Computed values

Task: estimate the r2SCAN+U+rVV10 result for monoclinic Cu<sub>3</sub>(SeO<sub>3</sub>)<sub>2</sub>F<sub>2</sub> (space group C2/m).
Answer: copper 3d occupation number per atom 9.2, occupied Cu 3d band center relative to the valence band maximum -2.98 eV, selenium 4p occupation number per atom 2.1, occupied Se 4p band center relative to the valence band maximum -4.90 eV, oxygen 2p occupation number per atom 4.9 and occupied O 2p band center relative to the valence band maximum -3.07 eV

Task: estimate the DFT-r2SCAN result for K2UOs3O12 (space group C2).
Answer: avg. Bader charge (K) 0.92 e, avg. Bader charge (U) 2.98 e, avg. Bader charge (Os) 2.50 e and avg. Bader charge (O) -1.03 e

Q: What does DFT-r2SCAN give for Ni2Pt3Cu (space group P4/mmm)?
A: The avg. Bader charge (Ni) is 0.46 e, the avg. Bader charge (Pt) is -0.43 e and the avg. Bader charge (Cu) is 0.38 e.

Q: What does r2SCAN+rVV10 give for monoclinic KTlZnCl<sub>4</sub> (space group P2<sub>1</sub>/m)?
A: The avg. Bader charge (K) is 0.87 e, the avg. Bader charge (Tl) is 0.79 e, the avg. Bader charge (Zn) is 1.14 e and the avg. Bader charge (Cl) is -0.70 e.

Q: What does DFT-r2SCAN give for hexagonal W<sub>9</sub>CoAl<sub>3</sub>C<sub>3</sub> (space group P6<sub>3</sub>/mmc)?
A: The average Bader volume per W atom is 16.4 Å3, the average Bader volume per Co atom is 18.1 Å3, the average Bader volume per Al atom is 5.6 Å3 and the average Bader volume per C atom is 9.5 Å3.

Q: What does DFT-r2SCAN give for hexagonal Pt<sub>3</sub>Ga<sub>2</sub> (space group P6<sub>3</sub>/mmc)?
A: The avg. Bader charge (Pt) is -0.59 e and the avg. Bader charge (Ga) is 0.88 e.

Task: estimate the DFT-r2SCAN result for Fe2Pd5 (space group C2/c).
Answer: m(Fe) 3.48 μB

Task: estimate the DFT-r2SCAN result for Sr2CmOsO6 (space group P21/c).
Answer: E<sub>hull</sub> 0.0 meV atom⁻¹, cohesive energy per atom 5.89 eV/atom, mass density 8.24 g/cm³, total magnetization 4 μB per formula unit and ΔE<sub>f</sub> with SOC -2.637 eV/atom

Q: What does r2SCAN+rVV10 shifted to the HSE06 gap give for monoclinic Na<sub>3</sub>HBrCl (space group P2<sub>1</sub>/m)?
A: The n(589 nm) at 29° from c is 1.58, the refractive index at 589 nm for light polarized along b is 1.58 and the index of refraction at 589 nm along a principal axis tilted 22° from a is 1.60.

Q: What does r2SCAN+U give for monoclinic Na<sub>2</sub>BiNi<sub>2</sub>O<sub>6</sub> (space group C2/m)?
A: The E<sub>form</sub> is -1.32 eV/atom.

Q: What does r2SCAN+rVV10 give for tetragonal Ag<sub>2</sub>VSe<sub>4</sub> (space group P-42m)?
A: The volume-normalised absorption cross-section of a small spherical particle in water over 400–700 nm is 13 μm²/μm³ and the volume-normalised absorption cross-section of a small spherical particle in water over 700–1350 nm is 3.3 μm²/μm³.

Task: estimate the DFT-r2SCAN result for tetragonal Ni<sub>4</sub>Zn<sub>8</sub>In (space group I4/mmm).
Answer: d<sub>NN</sub>(Ni–Zn) 2.45 Å and d<sub>NN</sub>(Zn–In) 2.79 Å

Task: estimate the DFT-r2SCAN result for monoclinic K<sub>4</sub>Cu<sub>3</sub>O<sub>6</sub> (space group C2/m).
Answer: d<sub>NN</sub>(Cu–O) 1.84 Å and d<sub>NN</sub>(K–O) 2.65 Å

Q: What does DFT-r2SCAN give for Eu3WO6Cl3 (space group P63/m)?
A: The mean atomic volume is 14.9 A^3/atom.

Task: estimate the r2SCAN shifted to the HSE06 gap result for tetragonal LiPrTiO<sub>4</sub> (space group P4/nmm) (remark: 4f levels left out).
Answer: photon energy at which the direct absorption coefficient reaches 1 μm⁻¹ 4.37 eV, computed E<sub>onset</sub> − E<sub>g</sub> 0.32 eV, photon energy at which the direct absorption coefficient reaches 10 μm⁻¹ 5.31 eV, coefficient of direct absorption for 589 nm light 0.00 per μm and photovoltaic efficiency limit of a 0.5 μm film from direct optical transitions 0.0 %

Q: What does DFT-r2SCAN give for tetragonal Ac<sub>2</sub>CuAlO<sub>6</sub> (space group P4/mmm)?
A: The maximum integrated spin magnetization within an atomic sphere is 0.78 μB.

Task: estimate the DFT-HSE06 result for trigonal CrSnSbO<sub>6</sub> (space group P-31c).
Answer: maximum absolute local magnetic moment on Cr (atomic-sphere integration) 2.45 μB

Q: What does DFT-r2SCAN give for trigonal SrCaMg<sub>2</sub>Sn<sub>2</sub> (space group P3m1)?
A: The average Bader volume per Sr atom is 21.3 Å3, the average Bader volume per Ca atom is 15.9 Å3, the average Bader volume per Mg atom is 9.7 Å3 and the average Bader volume per Sn atom is 56.7 Å3.

Task: estimate the DFT-r2SCAN result for Mg2Pd2Pt4P (space group I4/mmm) (remark: elastically unstable).
Answer: mass density 12.3 g/cm³

Q: What does DFT-r2SCAN give for orthorhombic TaNbMo (space group Fmm2)?
A: The bulk modulus K is 210 GPa.
In the lab, TaNbMo (bcc, Im-3m) shows a bulk modulus of 174 GPa (polycrystal, as laser-clad deposit, some gas porosity).

Task: estimate the r2SCAN+U shifted to the HSE06 gap result for rhombohedral CoCmO<sub>3</sub> (space group R-3c).
Answer: computed E<sub>onset</sub> − E<sub>g</sub> 0.24 eV, photon energy at which the direct absorption coefficient reaches 10 μm⁻¹ 3.32 eV, coefficient of direct absorption for 589 nm light 0.00 per μm and photovoltaic efficiency limit of a 0.5 μm film from direct optical transitions 6.5 %

Q: What does r2SCAN+rVV10 give for cubic Fr<sub>2</sub>NaAcBr<sub>6</sub> (space group Fm-3m)?
A: The average electron effective mass is 0.33 m_0.

Task: estimate the r2SCAN+rVV10 result for monoclinic LuPS<sub>4</sub> (space group P2<sub>1</sub>/c).
Answer: elastic constant C<sub>44</sub> 17.3 GPa, elastic constant C<sub>55</sub> 22.2 GPa, elastic constant C<sub>66</sub> 10.0 GPa, elastic constant C<sub>15</sub> -9.0 GPa, elastic constant C<sub>25</sub> -4.8 GPa and elastic constant C<sub>35</sub> -18.0 GPa

Task: estimate the DFT-r2SCAN result for Ta4CoC2 (space group Cmcm).
Answer: average Bader volume per Ta atom 13.4 Å3, average Bader volume per Co atom 16.1 Å3 and average Bader volume per C atom 11.5 Å3